Compound, Symmetry, System, Method, Remark, Result
monoclinic HfO2, P21/c, "Sc on Hf's site next to W on Hf's site, charge +2, spin 1/2, about C1 symmetry, nucleus: O with 2 Hf at 2.14 to 2.25 Å and 1 Sc at 2.18 Å, with the most spin", PBEsol on HSE06 geometries, -, ¹⁷O isotropic hyperfine coupling constant -17.9 MHz; anisotropic ¹⁷O hyperfine coupling constant b (A∥ = a + 2b) -72.0 MHz; ¹⁷O CQ -7.71 MHz; net unpaired spin inside the atomic Voronoi polyhedron 0.499 electrons
monoclinic ZrO2, P21/c, "N on O's site next to Nb on Zr's site, charge -1, spin 1/2, on the O site with 4 Zr at a mean 2.21 Å, about C1 symmetry, nucleus: O with 3 Zr at 2.16 to 2.26 Å and 1 Nb at 2.20 Å, 2.2 Å from the atom with the most spin", r2SCAN on HSE06 geometries, in a test radical the isotropic part was over 25% off the all-electron value, ¹⁷O isotropic hyperfine coupling constant -3.35 MHz; anisotropic ¹⁷O hyperfine coupling constant b (A∥ = a + 2b) -3.79 MHz
beta-Ga2O3, -, "point defect W_Ga, charge +1, spin 1, on the Ga site with 6 O at a mean 2.00 Å, about C1 symmetry, nucleus: O with 2 Ga at 1.84 to 1.95 Å and 1 W at 2.04 Å, 2.04 Å from the atom with the most spin", r2SCAN on HSE06 geometries, in a test radical the isotropic part was over 25% off the all-electron value, ¹⁷O isotropic hyperfine coupling constant -7.96 MHz; anisotropic ¹⁷O hyperfine coupling constant b (A∥ = a + 2b) -3.72 MHz
bixbyite In2O3, -, "point defect Ir_In, charge +1, spin 1/2, on the In site with 6 O at a mean 2.18 Å, about Ci symmetry, nucleus: O with 1 Ir at 2.00 Å and 3 In at 2.22 to 2.29 Å, 2.0 Å from the atom with the most spin, mean of 2 alike", DD-PBE0 on HSE06 geometries, -, ¹⁷O isotropic hyperfine coupling constant -4.41 MHz; anisotropic ¹⁷O hyperfine coupling constant b (A∥ = a + 2b) -10.3 MHz; ¹⁷O CQ -4.11 MHz; net unpaired spin inside the atomic Voronoi polyhedron 0.061 electrons
rutile TiO2, P42/mnm, "Ni on Ti's site, charge +2, spin 1, about Cs symmetry, nucleus: O with 1 Ni at 1.86 Å and 2 Ti at 2.20 to 2.22 Å, with the most spin, mean of 2 alike", r2SCAN on HSE06 geometries, "a lower, rearranged state exists; the ground state is unsure; in a test radical the isotropic part was over 25% off the all-electron value", ¹⁷O isotropic hyperfine coupling constant -49.2 MHz; anisotropic ¹⁷O hyperfine coupling constant b (A∥ = a + 2b) -59.0 MHz
MgO, Fm-3m, "Ti on Mg's site next to a vacancy of Mg, charge +1, spin 1/2, about Cs symmetry, nucleus: O with 6 Mg at 2.08 to 2.14 Å, 2.93 Å from the atom with the most spin", r2SCAN on HSE06 geometries, "HSE06, which gave the structure, may spread the hole too far; in a test radical the isotropic part was over 25% off the all-electron value", ¹⁷O isotropic hyperfine coupling constant -5.10 MHz; anisotropic ¹⁷O hyperfine coupling constant b (A∥ = a + 2b) -7.50 MHz
cubic Y2O3, Ia-3, "Ca on Y's site next to Ge on Y's site, charge +1, spin 1/2, on the Y site with 6 O at a mean 2.28 Å and the Y site with 6 O at a mean 2.28 Å, about C1 symmetry, nucleus: O with 4 Y at 2.20 to 2.36 Å, 2.75 Å from the atom with the most spin", r2SCAN on HSE06 geometries, in a test radical the isotropic part was over 25% off the all-electron value, ¹⁷O isotropic hyperfine coupling constant -17.5 MHz; anisotropic ¹⁷O hyperfine coupling constant b (A∥ = a + 2b) -14.3 MHz
O4 Si1 Zr1, No. 141, "H_i–La_Zr complex, charge -1, spin 1/2, about C1 symmetry, nucleus: O with 1 Si at 1.61 Å and 2 Zr at 2.20 to 2.22 Å, 2.22 Å from the atom with the most spin", HSE06, this charge is never the stable one, ¹⁷O isotropic hyperfine coupling constant 5.99 MHz; anisotropic ¹⁷O hyperfine coupling constant b (A∥ = a + 2b) -1.71 MHz; ¹⁷O CQ -2.72 MHz; EFG asymmetry parameter η 0.84; net unpaired spin inside the atomic Voronoi polyhedron 0.036 electrons; net s-electron spin within the atom's projector augmented-wave sphere -0.001 electrons
theta-Al2O3, -, "Mg_Al–Ga_Al complex, charge +1, spin 1, on the Al site with 4 O at a mean 1.77 Å and the Al site with 6 O at a mean 1.93 Å, about C1 symmetry, nucleus: O with 2 Al at 1.83 to 1.97 Å and 1 Mg at 2.12 Å, with the most spin", DD-PBE0 on HSE06 geometries, -, ¹⁷O isotropic hyperfine coupling constant -29.1 MHz; anisotropic ¹⁷O hyperfine coupling constant b (A∥ = a + 2b) -64.7 MHz; ¹⁷O CQ -15.0 MHz; net unpaired spin inside the atomic Voronoi polyhedron 0.864 electrons
α-quartz SiO2, No. 154, "point defect Tc_Si, charge +1, spin 1, about C2 symmetry, nucleus: O with 1 Si at 1.66 Å and 1 Tc at 1.80 Å, 1.8 Å from the atom with the most spin, mean of 2 alike", DD-PBE0 on HSE06 geometries, -, ¹⁷O isotropic hyperfine coupling constant -7.72 MHz; anisotropic ¹⁷O hyperfine coupling constant b (A∥ = a + 2b) 6.44 MHz; ¹⁷O CQ -5.35 MHz; net unpaired spin inside the atomic Voronoi polyhedron 0.124 electrons
ordered Hf0.5Zr0.5O2, No. 7, "W_Hf–C_O complex, polar orthorhombic phase, Hf and Zr in alternate (001) planes, charge +1, spin 1/2, on the O site with 2 Hf and 1 Zr at a mean 2.11 Å, about C1 symmetry, nucleus: O with 2 Hf at 2.03 to 2.17 Å and 1 Zr at 2.15 Å, 2.7 Å from the atom with the most spin", PBEsol on HSE06 geometries, this charge is never the stable one, ¹⁷O isotropic hyperfine coupling constant -7.84 MHz; anisotropic ¹⁷O hyperfine coupling constant b (A∥ = a + 2b) -4.56 MHz; ¹⁷O CQ 1.55 MHz; net unpaired spin inside the atomic Voronoi polyhedron 0.029 electrons
tetragonal SrTiO3, I4/mcm, "Na on Sr's site next to Sc on Ti's site, charge -1, spin 1/2, about C1 symmetry, nucleus: O with 2 Ti at 1.92 to 2.01 Å and 2 Sr at 2.65 to 2.71 Å, 2.7 Å from the atom with the most spin", HSE06, this charge is never the stable one; some of the distortion may be the host's own, ¹⁷O isotropic hyperfine coupling constant -5.71 MHz; anisotropic ¹⁷O hyperfine coupling constant b (A∥ = a + 2b) -6.70 MHz; ¹⁷O CQ -1.45 MHz; EFG asymmetry parameter η 0.62; net unpaired spin inside the atomic Voronoi polyhedron 0.037 electrons; net s-electron spin within the atom's projector augmented-wave sphere 0.001 electrons
A-La2O3, -, "Al_La–Al_La complex, charge +1, spin 1/2, about C1 symmetry, nucleus: O with 1 Al at 1.77 Å and 3 La at 2.53 to 2.66 Å, 3.04 Å from the atom with the most spin, mean of 2 alike", DD-PBE0 on HSE06 geometries, -, ¹⁷O isotropic hyperfine coupling constant -3.28 MHz; anisotropic ¹⁷O hyperfine coupling constant b (A∥ = a + 2b) -5.27 MHz; ¹⁷O CQ -1.30 MHz; net unpaired spin inside the atomic Voronoi polyhedron 0.028 electrons
rutile GeO2, P42/mnm, "As on Ge's site next to Si on Ge's site, charge 0, spin 1/2, about C2v symmetry, nucleus: O with 3 Ge at 1.88 to 1.90 Å, 4.34 Å from the atom with the most spin, mean of 2 alike", HSE06, this charge is never the stable one, ¹⁷O isotropic hyperfine coupling constant -19.3 MHz; anisotropic ¹⁷O hyperfine coupling constant b (A∥ = a + 2b) -1.30 MHz; ¹⁷O CQ 8.02 MHz; EFG asymmetry parameter η 0.08; net unpaired spin inside the atomic Voronoi polyhedron 0.009 electrons; net s-electron spin within the atom's projector augmented-wave sphere 0.002 electrons
hafnon (HfSiO4), -, "F_O–B_Si complex, charge -1, spin 1/2, about Cs symmetry, nucleus: O with 1 B at 1.46 Å and 2 Hf at 2.09 to 2.21 Å, 1.46 Å from the atom with the most spin, mean of 2 alike", HSE06, this charge is never the stable one, ¹⁷O isotropic hyperfine coupling constant -28.4 MHz; anisotropic ¹⁷O hyperfine coupling constant b (A∥ = a + 2b) -5.42 MHz; ¹⁷O CQ -3.93 MHz; EFG asymmetry parameter η 0.53; net unpaired spin inside the atomic Voronoi polyhedron 0.042 electrons; net s-electron spin within the atom's projector augmented-wave sphere 0.003 electrons